Task: estimate the DFT (r2SCAN) result for SrAs2P in C2/m.
Answer: modulus of elasticity in shear 22 GPa and modulus of elasticity 58 GPa

Task: estimate the DFT (r2SCAN) result for AlIn2N3 in Cmc2_1.
Answer: energy separation to the next conduction band at the CBM 2.56 eV, closest approach in energy of the top valence band to the next lower band around the VBM 0.16 eV, smallest principal effective mass of holes 0.36 m_0, hole effective mass in the heaviest direction 4.76 m_0, splitting between the spin-up and spin-down valence band maxima 0.00 eV and energy separation to the next band at the valence band maximum 0.29 eV